formula; space group; case; method; result
tetragonal Sr2MnRuO6 (strontium manganese ruthenium oxide); I4/m; double counting: fixed, bands: pbesol, kelvin: 300; PBEsol+DMFT at 300 K with a fixed double counting, paramagnetic, with an assumed rate for phonons; "ρ (paramagnetic, DMFT, T = 300 K) 401 μΩ·cm; thermopower S (DMFT, PM phase, 300 K) -18.6 uV/K"
Fe3Al; Fm-3m; j: 0.3, double counting: fixed, bands: r2scan, kelvin: 300; r²SCAN+DMFT at 300 K with J = 0.3 eV and a fixed double counting, paramagnetic, with an assumed rate for phonons; ρ (paramagnetic, DMFT, T = 300 K) 103 μΩ·cm